crystal  space group  method  shear modulus [GPa]  Young's modulus [GPa]
Y4GaTe3  P4122  DFT (r2SCAN)  36  90
Y3AlN  Pm-3m  DFT (r2SCAN)  72  172
Nb3Ag  Pm-3n  DFT (r2SCAN)  59  158
La7ThTa7SiO32  P1  DFT-PBEsol  65  169
Ge28Sb3  R3m  r2SCAN+rVV10  42  104
Al4Sb2Te3  Imm2  r2SCAN+rVV10  22  55
Mg8MoSn7Sb15Te  P1  r2SCAN+rVV10  15  40
Mn(SeO3)(SeO4)  P-3  r2SCAN+U+rVV10  31  72
CaFe2Pt  Cmcm  DFT (r2SCAN)  22  60
Ca7LaCr7SiO32  I222  r2SCAN+U  30  81
Na2Mg5HfTa4Ru4  P4mm  DFT (r2SCAN)  34  86
BaPd3O7  R-3  r2SCAN+rVV10  33  87
Ca2TeS  P63/mmc  r2SCAN+rVV10  34  84
ThH2S  Pmmn  DFT (r2SCAN)  47  117
YPd2  I4/mmm  DFT (r2SCAN)  23  66
Al8C3N4  R3m  DFT (r2SCAN)  125  307
TaNb2N3  P-6m2  DFT (r2SCAN)  238  579
In3Se4  P-3m1  r2SCAN+rVV10  26  66
Mg3Be12Al2N12  P-31m  DFT (r2SCAN)  182  425
rubidium tin trichloride (RbSnCl3)  Pnma  DFT-PBEsol  8  22
SrLa3Al4O12  P4/mmm  DFT (r2SCAN)  112  284
IrSi2  C2/m  DFT (r2SCAN)  62  167
NaSi13C12H9  P1  DFT (r2SCAN)  36  88
LAMOX (La2Mo2O9)  P-1  r2SCAN+U  42  109
Ti4WGe5Sb5  P4/n  DFT (r2SCAN)  89  213
SrBe3O4  P-62c  DFT (r2SCAN)  84.9  214
PbZn6Ga8Se20  I-4  r2SCAN+rVV10  26  67
LaAgAl3  I4mm  DFT (r2SCAN)  46  117
Rb2ZnSiH6  P63mc  DFT (r2SCAN)  4  10
LiHoSn2Te4  Cmmm  DFT (r2SCAN)  25  62
Mg3Ag5  P-4m2  DFT (LDA)  26  71
hafnium titanate (HfTiO4)  C2/m  DFT (r2SCAN)  42  118